Calculated properties

formula  system  theory  remark  Si character of the CBM [%]  exchange splitting of the conduction band minimum (minority minus majority spin) [eV]
BN in the cubic F-43m structure with 3.12% of the N atoms replaced by Si (2.7×10²¹ cm⁻³)  periodic doping, neutral charge state, lattice vectors held at pristine r2SCAN values, 3m symmetry at the dopant, SOC off  LAK on r²SCAN geometries  not checked against measurements; another form is close in energy, and other methods may prefer it  4.2  0.051